an antiparallel bilayer of PtSe2 on HfSe2 in AbC BaC stacking, sites lettered from the bottom, anions in capitals, strained to a common lattice | r2SCAN+rVV10 (remark: not checked against measurements) | valence band edge vs. the vacuum level above the top surface (at 0.24 of the way along Γ→K): -5.934 eV | layer 1 character of the valence-band maximum (bottom layer = 1): 21 % | layer 2 character of the valence-band maximum (bottom layer = 1): 79 % | M-point conduction-band minimum (CBM) measured from the upper-surface vacuum level: -5.172 eV | fraction of the CBM state localized on layer 1 from the bottom: 99 % | fraction of the CBM state localized on layer 2 from the bottom: 1 %
amorphous indium gallium zinc oxide with an atomic ratio of In:Ga:Zn = 2:3:1, Zn atom (bonded to 5 O at 1.92 to 2.33 Å), no defects, quench #2 | HSE06 on r2SCAN geometries (remark: such values missed their lab check; a learned potential made the glass) | ⁶⁷Zn quadrupole coupling C_Q (eQV_zz/h): 28.1 MHz
amorphous indium gallium zinc oxide with an atomic ratio of In:Ga:Zn = 5:1:6, O atom (bonded to 1 In and 3 Zn; 3.10 Å from the defect) at an O vacancy (charge +2; the missing O was bonded to 4 In; nearest metals In at 1.8 Å, In at 2.2 Å, In at 2.2 Å, In at 2.8 Å and In at 3.6 Å) | LAK on r2SCAN geometries (remark: such values missed their lab check; a learned potential made the glass; includes a lasting rearrangement of the glass) | ¹⁷O quadrupolar coupling constant C_Q: -1.71 MHz
ruthenium aluminide (RuAl) in #221, Hf substituting for Ru | DFT-PBEsol (remark: not checked against measurements; may not be converged with the cell's size) | ΔEf relative to the most stable Hf site (Ru-rich limit set by E_f = 0 for a native defect): 2.76 eV | ΔEf relative to the most stable Hf site (Al-rich limit set by E_f = 0 for a native defect): 0.48 eV | formation energy above that of the most favorable Hf site, for chemical potentials at the middle of their allowed range: 1.62 eV
gas-phase electron-impact dissociative ionization Ca(allyl) + e⁻ → allyl⁺ + Ca + 2e⁻ | CCSD(T)//ωB97X-D3(BJ) (remark: not checked against measurements) | thermochemical threshold at 0 K: 9.62 eV
amorphous form of InGaZnO4, Ga atom (bonded to 4 O; 3.35 Å from the defect) at an O vacancy holding two H (charge 0; as two H on metals; the missing O was bonded to 3 In and 1 Zn; nearest metals In at 1.8 Å, Zn at 2.0 Å, In at 2.2 Å, In at 2.6 Å and Ga at 3.5 Å) | HSE06 on r2SCAN geometries (remark: such values missed their lab check; a learned potential made the glass; includes a lasting rearrangement of the glass; the sign means little, as η is near 1) | C_Q(⁷¹Ga): -10.1 MHz
amorphous HfO2 with 6.7 OH per nm², reaction ethanedithiol → C2H5S2* + H* (by S-H scission; ethanedithiol = 1,2-ethanedithiol), 1.19 nm² cell | r2SCAN+rVV10 (remark: this method missed its lab check on barriers; one patch of a glass that a learned potential made) | reaction barrier from the adsorbed state: 0.30 eV | ETS − E(separated reactants): -0.89 eV
copper (Cu) in #225, W-Cl complex formed by replacing two Cu atoms with one W and one Cl, 108-site supercell, pair separation 2.47 Å, lattice-site separation 2.53 Å, 4 common host neighbors | DFT-r2SCAN | relaxation volume change ΔV_rel on pairing: -0.5 Å^3 | maximum host-atom displacement: 0.17 Å | partial charge on tungsten from Bader analysis: 0.62 e | shortest W-Cu interatomic distance: 2.56 Å | off-center displacement of W: 0.04 Å | partial charge on chlorine from Bader analysis: -0.63 e
amorphous Si3N4 surface with 4.3 NH2 nm⁻² and 4.3 NH nm⁻², MoO2Cl2 adsorbed on a full inhibitor layer of phenol (bound by phenol → C6H5O* + H*; 1.7 per nm²), less one molecule per cell,, 1.16 nm² periodic slab, gas held at 10 Pa | transition-state theory on rev-vdW-DF2//r2SCAN+rVV10 (remark: not checked against measurements; one patch of a glass that a learned potential made; the slab has a lower form; with estimated vibrations) | log10 of the equilibrium fractional coverage by the intact molecule at 400 °C, ignoring reactions: -5.4
gas-phase reaction LaI3 + H2O → LaI2(OH) + HI | transition-state theory on r2SCAN-D4//PBE0-D3(BJ) (remark: not checked against measurements; the saddle lies below the separated products; the reactants first form a complex; the barrier from the reactants' complex may be much higher) | log10 of the reaction frequency per molecule (s⁻¹) in 100 Pa of co-reactant at 200 °C: 4.3 | log10 of the reaction frequency per molecule (s⁻¹) in 100 Pa of co-reactant at 300 °C: 4.3 | log10 of the reaction frequency per molecule (s⁻¹) in 100 Pa of co-reactant at 400 °C: 4.2
hydroxylated alpha-phase Al2O3 (0001) with 15.3 × 10¹⁴ bridging OH groups per cm², C atom (in C4H12NSi; bonded to 2 H, N and C; one of 2 alike) of the adsorbed product of the step O-H* + SiH2(NEt2)2 → O-SiH2(NEt2)* + HNEt2, adsorbed at an areal density of 0.73/nm² | r2SCAN ΔSCF on r2SCAN+rVV10 geometries (remark: its lab check passed, but had no case like this; the product may have lower forms) | C 1s core ionization energy (relative to the vacuum level of the surface with no adsorbate, calibrated using one experimental peak): 290.14 eV
H-passivated AlN(0001), reaction GaCH3(g) → GaCH3* (adsorption of a growth species), H-covered to 0.75 monolayer, 1.00 nm² periodic surface cell | rev-vdW-DF2//r2SCAN+rVV10 (remark: not checked against measurements) | Ead (< 0 for a bound adsorbate): -2.53 eV